At the DFT (r2SCAN) level, Ga_In^{0} in ordered In0.5Ga0.5S [P63mc] (32 atoms per supercell) shows a calculated largest spacing between adjacent energy levels near the Fermi level of 1.523 eV and a calculated energy gap between occupied and unoccupied states of 1.523 eV. At the DFT (PBEsol) level, a neutral Ti-on-Mg antisite in MgTiCu4 [P4/mmm] (24-atom cell) shows a density of states within about 0.4 eV of the Fermi energy of 0.591 states/eV per atom, a spin polarization near EF of 5.85 % and a maximum local spin moment of 0.269 μB. At the DFT-LDA level, Au substituting for Ga in Ga2S2Te [I41md] (1 in 12) (remark: doubtful: it includes the strain energy of another functional's geometry) shows a substitution energy of 2.8 eV. According to DFT (PBEsol), ordered Mg0.5Zn0.5Pd [P4/mmm] (remark: without LO-TO splitting) has a highest-frequency Γ mode without LO–TO splitting of 281 cm^-1. According to rMS-RPBEl, NdGdO2 [R-3m] has a density of states within about 0.4 eV of the Fermi energy of 0.715 states/eV per atom, a spin polarization near EF of 38.39 % and a maximum local spin moment of 6.850 μB. At the DFT-LDA level, the (010) face of LaO2 [Amm2] (thickness t = 5.6 Å) shows an electron affinity of 3.0 eV. According to DFT (r2SCAN), the (100) face of CuLi5O4 [P-1] (thickness t = 13.2 Å) has a specific surface energy of 0.7 J/m2. At the r2SCAN+D4 level, the (001) face of orthorhombic Cu2BaS2 (thickness t = 20.4 Å) (remark: doubtful: it includes the strain energy of another functional's geometry) shows a specific surface energy of 0.8 J/m2. According to DFT (PBEsol), Ru3Cu2Al5 [P2/m] has a formation energy from the elements of -0.6 eV/atom. According to hybrid DFT (HSE06), the (100) face of Ag5Pd [Cmmm] (thickness t = 8.1 Å) has an E_vac − EF of 4.3 eV. According to LAK, Cr_Ni (4-fold site) in trinickel tetrasulfide [I41/amd] (1-in-12 replacement) (remark: doubtful: it includes the strain energy of another functional's geometry) has a substitution energy of 0.5 eV. According to r2SCAN+rVV10, Mn_Al in γ′-trinickel aluminide [Pm-3m] (1-in-8 replacement) has a substitution energy of 1.0 eV.